compound; case; functional; result
gas-phase reaction between HfI4 and SiHCl yielding the insertion product Hf(SiHClI)I3; -; ωB97X-D3(BJ); "distance between the Hf and I atoms of the reacting bond in the first reactant 2.64 Å; Hf–I Mayer bond order in the first reactant (reacting bond) 1.26; Hf Hirshfeld charge (first reactant) 0.39 e"
entrance-channel complex of the gas-phase HfH2I2 + SiH4 → HfH3I + SiH3I exchange reaction; total electron spin 0; ωB97X-D3(BJ); "Hf-I bond length (bond that breaks during the reaction) 2.66 Å; Mayer bond order of the reaction's scissile Hf–I bond 1.16; Si-H bond length (bond that breaks during the reaction) 1.50 Å; Mayer bond order of the reaction's scissile Si–H bond 0.76; Hf–H distance (bond formed in the reaction) 2.22 Å; Mayer bond order (MBO) of the Hf–H bond created during the reaction 0.16"